Ni₄YbP₂ [P4₂/mnm]
functional: DFT-LDA
mean density of states in a window of roughly ±0.4 eV centred on EF: 0.685 states/eV per atom

NiCo₄Nb [F4̄3m], W substituting for Nb (W_{Nb}), 1 in every 4 substituted
functional: hybrid DFT (HSE06)
mean density of states in a window of roughly ±0.4 eV centred on EF: 0.402 states/eV per atom
spin polarization near EF: -34.79 %
cell spin magnetic moment: 26.94 Bohr magnetons
highest spin moment of any atom: 2.076 Bohr magnetons